compound; system; functional; remark; thermochemical threshold energy at 0 K [eV]
the gas-phase dissociative electron attachment e⁻ + AlCl(NH3) → AlCl⁻ + NH3; -; r2SCAN-D4//ωB97X-D3(BJ); not checked against measurements; 0.19
reaction ReOCl(g) + e⁻ → ReO⁺(g) + Cl(g) + 2e⁻; -; r2SCAN-D4//ωB97X-D3(BJ); "not checked against measurements; a ground state's spin is unsure"; 13.31
gas-phase ion-pair formation e⁻ + Ru(EtCp)2 → Ru(EtCp)⁺ + EtCp⁻ + e⁻; -; ωB97M-V//ωB97X-D3(BJ); not checked against measurements; 9.77
gas-phase DEA reaction SiCl2(PH3) + e⁻ → SiCl(PH3) + Cl⁻; -; B2GP-PLYP-D3(BJ)//ωB97X-D3(BJ); not checked against measurements; 0.60
reaction IrHCl3(g) + e⁻ → IrHCl2⁺(g) + Cl⁻(g) + e⁻; -; B2GP-PLYP-D3(BJ)//ωB97X-D3(BJ); not checked against measurements; 8.55
gas-phase dissociative electron attachment e⁻ + Rh(hfac)(C2H4)2 → Rh(C2H4)2⁻ + hfac; hfac: hexafluoroacetylacetonato; PBE0-D3(BJ)//ωB97X-D3(BJ); not checked against measurements; 3.02
gas-phase dissociative electron attachment e⁻ + HfCp(OH)3 → Hf(OH)3⁻ + Cp; -; r2SCAN-D4//ωB97X-D3(BJ); not checked against measurements; 3.62
AsI⁻ + I dissociation channel of electron attachment to an isolated AsI2 molecule; -; ωB97M-V//ωB97X-D3(BJ); not checked against measurements; 0.35
reaction Pt(C2H4)(CO)3(g) + e⁻ → Pt(C2H4)(CO)2⁺(g) + CO(g) + 2e⁻; -; PBE0-D3(BJ)//ωB97X-D3(BJ); not checked against measurements; 8.72
gas-phase dissociative ionization e⁻ + SnF4(OMe2) → SnF3(OMe2)⁺ + F + 2 e⁻; -; PBE0-D3(BJ)//ωB97X-D3(BJ); not checked against measurements; 12.32
gas-phase DEA pathway from SiCl2(OH2) to Cl plus a SiCl(OH2)⁻ ion consisting of weakly bound subunits; -; r2SCAN-D4//ωB97X-D3(BJ); not checked against measurements; 3.13
reaction BBr2I(g) + e⁻ → BBr2⁺(g) + I⁻(g) + e⁻; -; PBE0-D3(BJ)//ωB97X-D3(BJ); not checked against measurements; 7.63
the gas-phase dissociative ionization e⁻ + SbH2(iPr) → SbH2 + iPr⁺ + 2 e⁻; -; PBE0-D3(BJ)//ωB97X-D3(BJ); not checked against measurements; 9.41
the gas-phase dissociative electron attachment e⁻ + SbFBr → SbF + Br⁻; -; ωB97M-V//ωB97X-D3(BJ); not checked against measurements; -0.51
gas-phase dissociative ionization e⁻ + CF3C≡CF → CF3CC⁺ (rearranged) + F + 2 e⁻; parent molecule: tetrafluoropropyne; ωB97M-V//ωB97X-D3(BJ); -; 15.59
the gas-phase dissociative ionization e⁻ + MoH2Cl2 → MoH2Cl⁺ (rearranged) + Cl + 2 e⁻; -; r2SCAN-D4//ωB97X-D3(BJ); not checked against measurements; 12.31